First-principles data

CeYTe$_6$ (space group Amm2)
functional: r2SCAN+rVV10
spin polarisation of current: -23 %

Cs3Y2ThS6 (space group C2/m)
functional: r2SCAN+rVV10
volume: 29.1 Å³/atom

NiPd2Pt5 (space group I4/mmm)
functional: r2SCAN meta-GGA
density: 17.6 g/cm³

Y$_3$Mg$_3$IrCuZn (space group P$\bar{6}$)
functional: r2SCAN meta-GGA
electrons per atom (filled shells, Y 4d): 2.4
band centre from the Fermi level (filled shells, Y 4d): -1.87 eV
electrons per atom (filled shells, Ir 5d): 8.3
band centre from the Fermi level (filled shells, Ir 5d): -2.57 eV
electrons per atom (filled shells, Cu 3d): 9.8
band centre from the Fermi level (filled shells, Cu 3d): -3.16 eV